Calculated properties

MeOH adsorbed on amorphous Al2O3 with 7.2 OH per nm², coverage 0.90 per nm², intact; rev-vdW-DF2//r2SCAN+rVV10 (remark: not checked against measurements; one small patch, and a learned potential made the glass; the surface is metastable, as it has a lower form); adsorption energy (negative if bound): -0.98 eV
MeCHO adsorbed on Ru(0001), with a quarter layer of O in hcp hollows (2×2), coverage 0.99 per nm², intact; rev-vdW-DF2 (remark: not checked against measurements); adsorption energy (negative if bound): -1.04 eV
BH3 adsorbed on (CH3)3CN-precovered Mo(110) with 1.7 (CH3)3CN per nm², 1.75 nm² cell; rev-vdW-DF2 (remark: this method missed its lab check on clean surfaces); adsorption energy (negative if bound): -3.02 eV
atomic Cl adsorbed on β-Si3N4(10-10) with 4.5 NH2 and 4.5 NH per nm², coverage 0.76 per nm²; rev-vdW-DF2//r2SCAN+rVV10 (remark: not checked against measurements); adsorption energy (negative if bound): -1.95 eV; adsorption energy (against half a free Cl2 molecule): -0.54 eV
surface-bound MoF3 on (10-11)-oriented hexagonal MoSi2 with silicon termination; optB88-vdW//rev-vdW-DF2 (remark: the same calculation in rev-vdW-DF2 missed its lab check; the surface itself rearranges; a bond is so stretched that an adsorbate may be little more than its pieces; some starts fell apart, so it may be short-lived); adsorption energy (negative if bound): -3.88 eV; formation energy (against Mo(s), HF(g) and H2(g)): -2.71 eV
HCOOH on alpha-cristobalite SiO2(101) bearing 4.9 surface F per nm², coverage 0.61 per nm², intact; r2SCAN+rVV10 (remark: not checked against measurements); adsorption energy (negative if bound): -0.47 eV
ClF3 on hydroxylated monoclinic ZrO2(-111) with 4.5 bridging OH per nm², coverage 0.75 per nm², intact; r2SCAN+rVV10 (remark: not checked against measurements; at best metastable, as a reacted form is lower in r2SCAN+rVV10); adsorption energy (negative if bound): -1.68 eV
CH3CH2OH/Ir(111); RPBE//rev-vdW-DF2 (remark: the same calculation in rev-vdW-DF2 missed its lab check); adsorption energy (negative if bound): 0.04 eV; formation energy (against CH4(g), H2O(g) and H2(g)): 1.97 eV
BCl3 on free-standing monolayer MoS2 with 1/16 of the top-layer S atoms removed, coverage 0.72 per nm², intact; ωB97M-V//r2SCAN+rVV10 (remark: not checked against measurements); adsorption energy (negative if bound): -0.49 eV
ethyl alcohol adsorbed on an uncovered cobalt (0001) surface, coverage 1.19 per nm², intact; r2SCAN+rVV10 (remark: this method missed its lab check); adsorption energy (negative if bound): -0.78 eV
Zr(OEt)4 adsorbed on bare Cu(111), coverage 0.67 per nm², intact; r2SCAN+rVV10 (remark: this method missed its lab check; counts from the monomer, though the vapour can be largely dimers); adsorption energy (negative if bound): -1.85 eV
MeOH adsorbed on bare monoclinic HfO2(-111), coverage 0.76 per nm², intact; RPA+rSE@PBEsol//r2SCAN+rVV10 (remark: not checked against measurements); adsorption energy (negative if bound): -1.51 eV